DFT results

gaseous [Lu(OtBu)3]2 by PBE0-D3(BJ) => permanent dipole moment 0.48 D, energy of the highest-lying occupied molecular orbital -6.94 eV, calculated energy difference between the LUMO and the HOMO 6.38 eV, vibrational zero-point energy 1971.5 kJ mol⁻¹, standard molar entropy S°_m(298 K) 1134 J/(mol K), harmonic frequency of the mode with the highest IR intensity 1243 cm-1
substrate-free Hf0.5Zr0.5O2 film 6 cation layers thick, cut parallel to the (100) plane of the non-polar Pbcn crystal, bare slab biaxially strained by +3%, Hf and Zr on alternating cation planes, indices based on a 4.9 × 5.7 × 5.2 Å unit cell by HSE06 on r2SCAN+rVV10 geometries (remark: this method missed its lab check; the k-mesh can miss a band edge) => ionization energy from the bulk VBM averaged over both surfaces 8.70 eV